Computed values

- yttrium ruthenium oxide YRuO4 (P2_1/c, #14), (001) face, 3.6 Å slab: optB88-vdW vacuum work function 4.8 eV
- rubidium potassium gold antimonide RbKAuSb (Ama2, #40), K_Au (q = 0), 32-atom host supercell: hybrid DFT (HSE06) calculated largest spacing between adjacent energy levels near the Fermi level 1.090 eV, calculated energy of the lowest unoccupied state relative to the highest occupied state 1.090 eV